Calculated properties

Calculations on barium replacing hafnium paired with a fluorine interstitial defect (Ba_Hf–F_i) in monoclinic HfO2 (charge -3, on the O site with 3 Hf at 2.04 to 2.14 Å, atom: O with 3 Hf at 1.97 to 2.81 Å, 2 O at 2.36 to 2.54 Å, 1 F at 2.47 Å and 1 Ba at 2.51 Å, part of the defect) with HSE06 ΔSCF on r2SCAN geometries (remark: such values missed their lab check) yield an O 1s XPS chemical shift vs. the mean of all oxygen sites in the defect-free crystal of -1.83 eV.

With r2SCAN meta-GGA, we obtain for O on As's site next to a vacancy of As in zinc-blende GaAs (space group F-43m) (net spin 0 μB at charge 0 and 1 μB at charge -1) (remark: one charge is never the lowest (negative U); the same atoms are lower as another defect; such barriers missed their lab check, and real ones can be far lower) a classical barrier to electron trapping by the defect in charge state 0, from configuration-coordinate curves of 0.06 eV, a non-radiative electron-capture barrier by Marcus theory, starting from charge state 0 of 0.06 eV and an activation barrier for capture of a hole at charge -1, Marcus model of 0.30 eV.

Calculations on germanium replacing aluminum paired with a missing oxygen atom (GeAl–VO) in corundum (Al2O3) (net spin 0 μB at charge +3 and 1 μB at charge +2, in a metastable form at charge +3) with r2SCAN meta-GGA (remark: one charge is never the lowest (negative U); the pair isn't bound at some charges; such values missed their lab check) yield a spectral width of the emission at T = 0 K (e⁻ capture, initial q = +3) of 0.70 eV.

Calculations on the reaction PH3(g) → PH2* + H* (dissociative adsorption; PH2 goes to the Ga atom and H to the Bi atom) at two bonded surface atoms (bare Ga and bare Bi) on GaAs(110) clean surface (1.35 nm² cell) with r2SCAN+rVV10 (remark: this method missed its lab check on barriers; a higher saddle may lie on the way) yield an activation barrier relative to the adsorbed state of 1.62 eV, a saddle-point energy relative to the separated reactants of 0.82 eV and a ΔE‡_rev of 0.73 eV.

With LAK ΔSCF on r2SCAN geometries, we obtain for an O atom (of a hydroxyl; neighbours Zn at 1.91 Å (which has 4 O), In at 2.30 Å (6 O); H at 0.976 Å; 0.98 Å from the defect) at interstitial H (charge +1; as a hydroxyl; nearest metals Zn at 2.4 Å, In at 2.6 Å, In at 2.8 Å, In at 2.9 Å and In at 3.0 Å) in amorphous In-Zn mixed oxide with a molar In-to-Zn ratio of 2:1 (remark: a learned potential made the glass; the structure isn't a minimum in HSE06; without the cell's charged background, about 0.2 eV higher per unit of positive charge) an O 1s core-level shift (CLS) from the mean O binding energy in the pristine film of 1.46 eV.

Calculations on niobium replacing zirconium paired with silicon replacing zirconium (NbZr–SiZr) in m-ZrO2 (charge 0, spin 1/2, about C1 symmetry, nucleus: Nb with 7 O at 2.00 to 2.51 Å, part of the defect and with the most spin) with r2SCAN on HSE06 geometries yield a ∫(ρ↑ − ρ↓) dV over the atom's Voronoi cell of 0.711 electrons.

Calculations on a Zn atom (bonded to 4 O; 2.57 Å from the defect) at interstitial H (charge +1; as a hydroxyl; nearest metals Ga at 2.4 Å, Zn at 2.6 Å, Ga at 2.7 Å, Ga at 2.9 Å and Zn at 3.0 Å) in amorphous mixed oxide of indium, gallium and zinc in the atomic proportions 1:3:2 with r2SCAN meta-GGA (remark: not checked against measurements; a learned potential made the glass; without the cell's charged background, about 0.2 eV higher per unit of positive charge; with the core hole its sign may differ) yield a Zn 1s binding energy shift in the initial-state approximation, relative to the Zn mean in the pristine film of -0.30 eV and a Zn 1s binding energy shift in the initial-state approximation, relative to the same atom without the defect of 0.03 eV.

Calculations on magnesium replacing silicon paired with a missing oxygen atom (MgSi–VO) in quartz (SiO2) (space group P3_221, trigonal) (net spin 0 μB at charge +2 and 1 μB at charge +1, in a metastable form at charge +1) with HSE06 hybrid DFT (remark: it has rearranged away from the named sites; a lower electronic state was found; an unsure charge correction; such energies were too low in their lab check) yield a vertical luminescence energy for conduction-band electron capture, initial defect charge +2 of 1.34 eV and a vertical optical transition energy for hole ionization at q = +2 of 6.48 eV.

Calculations on Rh on N's site in Ta4N5 (space group I4/m) (the lowest of the inequivalent sites) with PBEsol on r2SCAN geometries (remark: not checked against measurements) yield a solution energy of Rh relative to bulk Rh and N2 of 3.40 eV.

Calculations on the recoil ejection of H from the surface of Si(111), with one H on each top Si atom, then modified (added H: 5.2 per nm²) (kick along the outward normal to the H atom, which has 1 H-Si bond to the surface and is outermost, 1.15 nm² cell at 0 K) with r2SCAN meta-GGA yield an interatomic distance in the H–Si bond to the surface before momentum transfer of 1.48 Å and a pre-kick Bader charge of the kicked H of -0.62 e.

Calculations on the reaction N-H* + N-ZnEt* → (N)2Zn* + C2H6 (later ligand exchange; following N-H* + ZnEt2 → N-ZnEt* + C2H6; the grafted Zn is bonded to one N and one NH2 of the surface) on β-Si3N4(0001) with 6.0 NH2 and 6.0 NH per nm² (1.50 nm² cell) with transition-state theory on rev-vdW-DF2//r2SCAN+rVV10 (remark: r2SCAN+rVV10 missed its lab check on barriers; a lower path may exist; may be largely strain) yield a lg(k/s⁻¹) for passage through the transition state at 100 °C of -8.0, a lg(k/s⁻¹) for passage through the transition state at 200 °C of -3.5, a lg(k/s⁻¹) for passage through the transition state at 300 °C of -0.7 and a lg(k/s⁻¹) for passage through the transition state at 400 °C of 1.4.

Calculations on an O atom (neighbours Ga at 1.82 Å (which has 5 O), In at 2.09 Å (5 O), In at 2.31 Å (6 O); 2.55 Å from the defect) at interstitial H (charge -1; as H on metal; nearest metals Ga at 1.7 Å, In at 1.9 Å, Ga at 3.0 Å, In at 3.2 Å and In at 3.4 Å) in amorphous In-Ga oxide (In:Ga = 2:1) with HSE06 ΔSCF on r2SCAN geometries (remark: not checked against measurements; a learned potential made the glass; the structure isn't a minimum in HSE06; usually not the lowest form at this charge; without the cell's charged background, about 0.2 eV higher per unit of positive charge) yield an O 1s core-level shift (CLS) from the mean O binding energy in the pristine film of -0.74 eV.

Calculations on a Zn atom (neighbours O at 2.01, 2.02, 2.03 and 2.07 Å; nearest metal Ga at 2.73 Å; 2.53 Å from the defect) at an O vacancy holding one H (charge 0; as H on metal; the missing O was bonded to 2 Ga and 1 Zn; nearest metals Ga at 1.7 Å, Ga at 1.9 Å, Zn at 2.6 Å, Ga at 3.0 Å and Ga at 3.2 Å) in amorphous mixed oxide of indium, gallium and zinc in the atomic proportions 1:2:1 with LAK on r2SCAN geometries (remark: a learned potential made the glass; it may ionize in a larger cell; this form is never the stable one in HSE06) yield a s-like net spin within the atom's PAW radius of 0.019 electrons, a p contribution to the atom's net spin in its projector augmented-wave (PAW) sphere of 0.021 electrons and a d-orbital spin population in the atom's PAW sphere of 0.017 electrons.

With r2SCAN with a full core hole, we obtain for an O atom (neighbours Zn at 1.91 Å (which has 4 O), Zn at 1.98 Å (5 O), In at 2.07 Å (6 O), Zn at 2.12 Å (5 O)) in amorphous In-Zn mixed oxide with a molar In-to-Zn ratio of 1:2 (defect-free, quenched sample 2, 1 eV broadening, energy scale calibrated to ZnO's measured peak) (remark: not checked against measurements; a learned potential made the glass) an O K-edge absorption cross section at the 1st of 2 peaks of 0.78 Mb and a X-ray absorption cross-section σ at the 2nd of 2 O K-edge peaks of 1.01 Mb.

Calculations on the aqueous oxidation of the Si-Si bond of SiF3-SiF3 (a cluster model of silicon) by H2O2 (3 further explicit waters, etchant at 1 mol/L, an alternative to the lowest path found, multistep oxidation) with PBE0-D3(BJ)/SMD//B3LYP-D4 (remark: this method missed its lab check) yield a maximum Gibbs energy rise from the reactants or any minimum to a later transition state at 25 °C of 14.8 kJ/mol.

With HSE06 hybrid DFT, we obtain for H_i in a-In-Hf-Zn-O (In:Hf:Zn = 3:1:2) (remark: a learned potential made the glass; not checked against measurements; the RPA puts such levels lower in energy) a standard deviation among samples of the +1/-1 charge-state transition level, taking the energetically most favourable site for each charge and only hydridic H at charge -1 of 0.13 eV.